| Compound | Case | Functional | Remark | Harmonic vibrational frequency [1/cm] |
|---|---|---|---|---|
| α-cristobalite SiO2(101) with 4.9 single silanols per nm² | band of the bend of OH bonded to Si (the lower in wavenumber of 2 such; one mode per cell) at the reacting site before the step O-Ru(C5H5)* + H2O → O-Ru(OH)* + CpH (earlier: RuCp2 binds at O-H and loses Cp as CpH), 1.6 nm² cell | GGA-PBEsol | such values missed their lab check in r2SCAN+rVV10 | 982 |